DFT results

Calculations on RuIr (Pm-3m) with r2SCAN meta-GGA yield a density of electronic states g(E) within roughly 0.2 eV on either side of the Fermi level of 1.146 states/eV per atom, a ⟨v_F⟩ of 5.642 10⁵ m/s, a DOS spin polarization near E_F of -24.80 % and a maximum local spin moment of 1.413 Bohr magnetons.
With GLLB-SC, we obtain for orthorhombic GeTiO4 (Pmn21) (lattice fixed to that of GeSiO4) an electron band mass of 1.19 m0.
With GGA-PBE, we obtain for tetragonal Fe2CoNi (P4/mmm) a lattice parameter a of 2.908 Å, a mass per unit volume of 8.260 g/cm³ and a mean distance to the closest neighbouring atom of 2.465 Å.
With DFT-LDA, we obtain for hexagonal GaB3N2P2 (P-6m2) (remark: doubtful: the gap is so narrow that the bands may be crossed or inverted) a calculated minimum direct energy gap of 0.025 eV.
Calculations on tetragonal RbGaCuAs2 (P-4m2) (at 6 GPa) with WC (remark: doubtful) yield a density of electronic states g(E) within roughly 0.2 eV on either side of the Fermi level of 0.195 states/eV per atom.
With MACE-MPA-0 (machine-learned potential), we obtain for Ni3Cu4 (I4/mmm) (at 12 GPa) a volume per atom of 10.8 Å^3/atom.
With GGA-PBEsol, we obtain for cubic neodymium cobalt oxide (NdCoO3) (Pm-3m) a density of electronic states g(E) within roughly 0.4 eV on either side of the Fermi level of 1.849 states/eV per atom and a maximum local spin moment of 2.838 Bohr magnetons.
Calculations on strontium acetylide-II with PBE0@PBE yield a calculated band gap of 4.31 eV.
With r2SCAN meta-GGA, we obtain for tetragonal Na4Li2MnO4 (P42/nmc) a total magnetic moment per atom of 0.45 Bohr magnetons per atom.
Calculations on monoclinic PtNi3SiGe3 (Pm) ((001) biaxial strain, ε_∥ = -3%, ε_⊥ = 0) with GGA-PBE yield a density of electronic states g(E) within roughly 0.2 eV on either side of the Fermi level of 0.295 states/eV per atom, an E(ε) − E(0) of 29.13 meV/atom and an average in-plane stress (σ_xx + σ_yy)/2 (tensile > 0) of -11.77 GPa.
Calculations on trigonal Sn4Pb4C5Ge3 (P3m1) with rev-vdW-DF2 yield a lattice parameter a of 3.596 Å, a cell parameter along the c axis of 31.20 Å, a mass per unit volume of 7.517 g/cm³ and a mean distance to the closest neighbouring atom of 2.436 Å.
With rev-vdW-DF2, we obtain for SnHgS2 (R3m) a calculated band gap of 0.37 eV.
With rev-vdW-DF2, we obtain for monoclinic Sn2OH2 (C2/m) a volume per atom of 16.9 Å^3/atom.
Calculations on Ge2BiSbS5 (R3m) with r²SCAN+rVV10 (remark: doubtful: the result may have an error that comes from the set-up or the analysis) yield an average S-site bond length (first coordination sphere) of 2.762 Å.
Calculations on monoclinic Au7Cu (C2/m) (+3% (100) biaxial strain) with DFT-LDA (remark: doubtful: the k-mesh, or the interpolation on it, may be too coarse) yield a density of electronic states g(E) within roughly 0.2 eV on either side of the Fermi level of 0.281 states/eV per atom.
With GGA-PBE, we obtain for rhombohedral Sc2RuBiO6 (R3) (-1.5% (0001) biaxial strain) a strain along the (0001) plane normal of 2.052 %.
Calculations on a two-dimensional crystal of chromium ditelluride (CrTe2) with GGA-PBE (remark: not the ground state) yield a density of electronic states g(E) within roughly 0.2 eV on either side of the Fermi level of 0.603 states/eV per atom, a DOS spin polarization near E_F of 67.33 % and a maximum local spin moment of 2.539 Bohr magnetons.
Calculations on orthorhombic In2Al2N3P (Pmm2) (+3% [100] uniaxial strain, lateral dimensions fixed) with PBE+D4 yield a density of electronic states g(E) within roughly 0.2 eV on either side of the Fermi level of 0.065 states/eV per atom.
Calculations on MoS (P63/mmc) with GGA-PBEsol yield a volume per atom of 14.0 Å^3/atom.
With GGA-PBE, we obtain for tetragonal Fe2Co3Ni3 (P-4m2) (-2% (001) biaxial strain) a total magnetic moment per atom of 1.50 Bohr magnetons per atom.
Calculations on B2 YRh (Pm-3m) with GGA-PBEsol yield a density of electronic states g(E) within roughly 0.2 eV on either side of the Fermi level of 0.561 states/eV per atom, a ⟨v_F⟩ of 4.781 10⁵ m/s, a VRH shear modulus G of 37.50 GPa, a VRH Young's modulus of 102.0 GPa, a stiffness matrix element C11 of 165.8 GPa and a stiffness matrix element C12 of 100.1 GPa.
With r2SCAN meta-GGA, we obtain for cubic TlO4Cl (F-43m) (+2.25% (110) biaxial strain) (remark: doubtful) a m_h* (harmonic average over directions) of 3.391 m0.
Calculations on monoclinic AlB3N3P (Cm) (+1% (001) biaxial strain) with GGA-PBEsol (remark: doubtful) yield a m_h* (harmonic average over directions) of 0.402 m0.
Calculations on fcc platinum with GGA-PBE yield a stiffness matrix element C44 of 72.19 GPa, a Poisson's ratio (Hill) of 0.389, a polycrystalline longitudinal sound velocity of 4.000 km/s, a polycrystalline transverse sound velocity of 1.705 km/s and a θ_D^el of 229.8 K. As measured, it has a C44 of 76.5 GPa (single crystal, 300 K), a Poisson's ratio of 0.3961 (298 K, quasi-isotropic), a longitudinal speed of sound of 4.075 km/s (298 K), a transverse speed of sound of 1.72 km/s and a Debye temperature of 240 K (fcc).